Compound  Case  Theory  Remark  γ_DW [mJ/m²]
(100) 180° domain wall in orthorhombic Pca21 HfO2  tetragonal distortion pattern preserved, polar layers offset by half a unit cell, strain perpendicular to the polar axis of 0% along a and -1.5% along b  r²SCAN+rVV10  not checked against measurements; the functionals may have ended in unlike forms of the wall  525